Simulation summary

Si dangling bond (backed by two N and one O) with added F near the interface of Si4O5N2 on Si(001), 4.1 Å from interface 1 on the amorphous Si4O5N2 side | HSE (remark: one site in one model; the site was built around H, so may be tight; a lower structure may be missing; not checked against measurements) | binding energy (positive if bound) relative to interstitial F 4.7 Å into the amorphous Si4O5N2 (Fermi level at the VBM of Si) 2.52 eV | binding energy (positive if bound) relative to interstitial F 4.7 Å into the amorphous Si4O5N2 (Fermi level at mid-gap of Si) 1.95 eV | binding energy (positive if bound) relative to interstitial F 4.7 Å into the amorphous Si4O5N2 (Fermi level at the CBM of Si) 1.39 eV